Computed values

Calculations on CsInO2 (R3m) with PET-OMAD-S+D3(BJ) (machine-learned potential) (remark: without LO-TO splitting) yield a highest optical phonon frequency at Γ of 457 1/cm. With r2SCAN, we obtain for Rb2CaThO4 (P2/m) (remark: without LO-TO splitting) a highest optical phonon frequency at Γ of 527 1/cm. With MACE-MPA-0+D3(BJ) (machine-learned potential), we obtain for Sb2SSeTe (P21/m) (under biaxial strain of +3% in the (010) plane) (remark: without LO-TO splitting) a highest optical phonon frequency at Γ of 231 1/cm. Calculations on Ta4WCr (P4/mmm) with HSE06 (remark: without LO-TO splitting) yield a highest optical phonon frequency at Γ of 250 1/cm. Calculations on Sr2Ag (Pnnm) (at 2 GPa) with PET-OMat-S (machine-learned potential) (remark: without LO-TO splitting) yield a highest optical phonon frequency at Γ of 146 1/cm. With HSE06, we obtain for AZTS (I-42m) ((001) biaxial strain, ε∥ = +1.5%, ε⊥ = 0) (remark: without LO-TO splitting) a highest optical phonon frequency at Γ of 332 1/cm. With SevenNet-0 (machine-learned potential), we obtain for TaNbCN (P-6m2) (remark: without LO-TO splitting) a highest optical phonon frequency at Γ of 633 1/cm. Calculations on α-titanium with GFN1-xTB (tight binding) (remark: without LO-TO splitting) yield a highest optical phonon frequency at Γ of 307 1/cm. Calculations on Cs2SnHgI6 (R-3) with LDA (remark: doubtful; without LO-TO splitting) yield a highest optical phonon frequency at Γ of 120 1/cm. Calculations on ordered CsK1.5Na0.5H2Br (Amm2) with PET-MAD-S 1.6+D3(BJ) (machine-learned potential) (remark: without LO-TO splitting) yield a highest optical phonon frequency at Γ of 895 1/cm. Calculations on TaZrWMo (P4mm) with HSE06 (remark: without LO-TO splitting) yield a highest optical phonon frequency at Γ of 224 1/cm. With PBEsol, we obtain for ZrNbCSn (P-3m1) (remark: without LO-TO splitting) a highest optical phonon frequency at Γ of 625 1/cm. With rVV10, we obtain for ordered Hf0.5Ti0.5SeTe (Pm) (under biaxial strain of +1.5% in the (100) plane) (remark: without LO-TO splitting) a highest optical phonon frequency at Γ of 242 1/cm. With r2SCAN+D3(BJ), we obtain for MoW2N6 (C222) (at 1 GPa) (remark: without LO-TO splitting) a highest optical phonon frequency at Γ of 1208 1/cm. Calculations on ScNbRu4 (F-43m) with PBEsol (remark: without LO-TO splitting) yield a highest optical phonon frequency at Γ of 308 1/cm. With r2SCAN, we obtain for ZrTi2Ni3Si3 (P3m1) (under biaxial strain of +1.5% in the (0001) plane) (remark: without LO-TO splitting) a highest optical phonon frequency at Γ of 360 1/cm.